DFT results

| Compound | Space group | Case | Functional | Remark | Result |
|---|---|---|---|---|---|
| the gas-phase reaction PH2(hmds) → PH2 + hmds | - | hmds: bis(trimethylsilyl)amido | a collision-limit estimate on CCSD(T)//PBE0-D3(BJ) | not checked against measurements | log10(k∞,max/s⁻¹) at 200 °C -17.0; log10(k∞,max/s⁻¹) at 300 °C -10.6; log10(k∞,max/s⁻¹) at 400 °C -6.2 |
| 4H-SiC | P6$_{3}$mc, hexagonal | point defect Ti$_{i}$, 4H polytype, charge +1, spin 3/2, about C3v symmetry, nucleus: Ti with 6 C at 2.12 to 2.34 Å and 6 Si at 2.22 to 2.47 Å, part of the defect and with the most spin | PBEsol on HSE06 geometries | transition-metal guests' couplings missed their lab check; much of the isotropic part may be the PAW potential's error; the orbital term is left out, and may be large | ⁴⁷Ti isotropic hyperfine coupling constant 13.2 MHz |